Computed values

We ran r2SCAN+rVV10 on a gain peak (mostly the wag of CH2 bonded to two C) in the infrared difference spectrum (after less before, reacting groups only, field normal to the surface, 20 cm-1 line width) of the step Si-H* + Si(nPr)(OMe)3 → Si-Si(nPr)(OMe)2* + MeOH on (2×1)-reconstructed Si(100) surface with each dimer atom capped by a single H (in-plane cell area of 1.2 nm²) (remark: not checked against measurements; this method's intensities are noisy on Si and Ge, and weak ones by twofold or more; the product may have lower forms) and found that its per-cell gain in infrared absorption intensity, given as that of one equally tall line is 2.3 km/mol.

We ran rev-vdW-DF2//r2SCAN+rVV10 on the reaction Ni(py)* + 2 Cl* → NiCl2(py)(g) (py = pyridine) at the added Ni atom (originally bonded to 4 Cl) on NiCl2(10-14) with one added NiCl2 unit (surface area of 1.44 nm² per cell) (remark: not checked against measurements) and found that its desorption energy of the volatile etch product is 1.76 eV.

When an O atom (bonded to 4 In; 3.34 Å from the defect) at interstitial H (charge -1; as H on metal; nearest metals Zn at 1.6 Å, In at 2.1 Å, Ga at 2.7 Å, In at 2.8 Å and In at 3.3 Å) in amorphous In-Ga-Zn oxide (In:Ga:Zn = 2:2:1) is calculated with HSE06 on r2SCAN geometries (remark: such values missed their lab check; a learned potential made the glass; usually not the lowest form at this charge; includes a lasting rearrangement of the glass), the oxygen-17 quadrupolar coupling C_Q is -2.75 MHz.

When a Hf atom (bonded to 4 Br, and to O of the surface) of intact adsorbed HfBr4 on dried a-SiO2 with strained, exposed Si atoms and 1.4 free OH groups per nm² (0.69 nm⁻² coverage) is calculated with r2SCAN ΔSCF on r2SCAN+rVV10 geometries (remark: not checked against measurements; one small patch, and a learned potential made the glass; the surface is metastable, as it has a lower form; at best metastable, as a reacted form is lower; less sure for a transition metal in a compound), the XPS chemical shift of Hf 4f7/2 vs. Hf bonded to 4 Br in HfBr4(g) is -0.67 eV, the Hf 4f7/2 binding-energy shift excluding final-state relaxation, relative to Hf coordinated to 4 Br in gaseous HfBr4 is 0.00 eV and the final-state term of ΔBE(Hf 4f7/2) vs. gas-phase HfBr4 (reference Hf bonded to 4 Br) is -0.67 eV.

When a Si dangling bond (backed by two Si and one Ge, a model of the Pb1 centre) near the interface of SiO2 on Si0.75Ge0.25(001) strained to Si (1.0 Å into the Si0.75Ge0.25 from interface 1, total charge 0, reaction: Si-H → bare Si + H in a nearby bond) is calculated with HSE06 + transition-state theory with a kT/h prefactor (remark: one path at one site in one model; this method missed its lab check), the log10(kf/s⁻¹) with zero-point energy correction at 125 °C is -20.1, the log10(kf/s⁻¹) with zero-point energy correction at 400 °C is -6.4, the log10(k_reverse [s⁻¹]) at 125 °C, incl. ZPE is 5.7 and the log10(k_reverse [s⁻¹]) at 400 °C, incl. ZPE is 8.9.

We ran PBEsol on wurtzite GaN with 33.3% Ca and 16.7% Ta on the cation sublattice (fully relaxed, single Ga24Ca16Ta8N48 SQS) (remark: not checked against measurements) and found that its piezoelectrically stiffened longitudinal sound velocity along the c axis is 4.41 km/s.

When the reaction Mo(MeCp)(CO)2(NO) → Mo(MeCp)(CO)(NO)* + CO* (Mo(MeCp)(CO)2(NO) = dicarbonyl(methylcyclopentadienyl)(nitrosyl)molybdenum) at a full inhibitor layer of acetylacetone (enol) (bound by Hacac → C5H7O2* + ½ H2; 2.7 per nm²) on clean tungsten (110) surface (1.48 nm² supercell, gas pressure 10 Pa) is calculated with transition-state theory on optB88-vdW//r2SCAN+rVV10 (remark: not checked against measurements; from a constrained structure, not a true saddle; the final products' energy is unknown; the top may be a constrained point on the way into the layer; with estimated vibrations), the log10 of net reaction events per site per second at 150 °C, disregarding competing reactions is -25.5, the log10 of net reaction events per site per second at 250 °C, disregarding competing reactions is -21.6 and the log10 of net reaction events per site per second at 350 °C, disregarding competing reactions is -18.9.

When gaseous MnBr2 is calculated with PBE0-D3(BJ), the permanent electric dipole moment is 0.00 D, the E_HOMO is -8.10 eV, the calculated HOMO–LUMO gap is 5.17 eV, the ZPE is 4.3 kJ mol⁻¹, the S°(298 K) is 312 J/(mol K) and the harmonic vibrational frequency of the most intense IR band is 393 cm-1.

When the reaction Ti(CH3CH(CH3)O)(NH2)* → Ti(CH3CH(CH3)O)(NH)* + H* on N/Ti-terminated TiN(100) is calculated with r2SCAN+rVV10//rev-vdW-DF2 (remark: the same calculation in rev-vdW-DF2 missed its lab check; the barrier may be too low, as DFT didn't follow the whole path), the intrinsic activation energy of the surface step, from the adsorbed reactant is 0.88 eV.

We ran HSE06 + Boltzmann transport with a constant relaxation time on TaNiTe2 (No. 53) (crystal structure from r²SCAN, lattice constants ordered c < b < a) (remark: the same calculation in r2SCAN missed its lab check on Hall coefficients for a constant mean free path; without dispersion, so weakly bound layers or chains may lie too far apart; so anisotropic that a polycrystal's value can lie far from the mean) and found that its ordinary Hall coefficient for B ∥ a and ωcτ ≪ 1 at 295 K (RH < 0 for electrons) is -10.0 ×10⁻¹⁰ m³/C, its ordinary Hall coefficient for B ∥ b and ωcτ ≪ 1 at 295 K (RH < 0 for electrons) is 12.1 ×10⁻¹⁰ m³/C, its normal Hall coefficient at 295 K in a weak magnetic field parallel to c (negative for n-type conduction) is -18.9 ×10⁻¹⁰ m³/C and its ordinary Hall coefficient R0 in the weak-field limit at 295 K, averaged over directions (negative for electron-like carriers) is -5.59 ×10⁻¹⁰ m³/C.

We ran r2SCAN-D4//rev-vdW-DF2 on solid Ti(C18H24N2)(NMe2)2 (C18H24N2 has SMILES CC1(C)CC(C)(C)CC(c2ccc[n-]2)(c2ccc[n-]2)C1) (molecular crystal, space group P21/c, 4 formula units per primitive cell) (remark: the same calculation in rev-vdW-DF2 missed its lab check on differences between like compounds) and found that its sublimation energy excluding zero-point and thermal contributions is 130.7 kJ mol⁻¹, its heat of sublimation at 298 K (approximated as static energy − 2RT) is 125.8 kJ mol⁻¹ and its van der Waals (D4) contribution to the static-lattice sublimation energy is 87.5 kJ mol⁻¹.

We ran HSE06 on Pt interstitial inside the layer of free-standing monolayer 1T-PtS2 (remark: the same atoms are lower as another defect; such sites, shapes and spins missed their lab check) and found that its total spin magnetization for charge state +1 is 1 μ_B and its total spin magnetization for charge state 0 is 0.0 μ_B.